Simulation summary

compound	system	method	remark	mean cation Bader charge in cation layer 1 (counted from the surface, mean of both faces) [e]	mean cation Bader charge in cation layer 2 (counted from the surface, mean of both faces) [e]	mean cation Bader charge in cation layer 3 (counted from the surface, mean of both faces) [e]	mean cation Bader charge in cation layer 4 (counted from the surface, mean of both faces) [e]	mean cation Bader charge in cation layer 5 (counted from the surface, mean of both faces) [e]
unsupported 10-cation-layer slab model of the rutile (P42/mnm) TiO2 (001) surface	2×2 cell (84 Å²), 4 O on each side, each exchanged for 2 F	r2SCAN+rVV10	not checked against measurements	2.35	2.37	2.35	2.36	2.36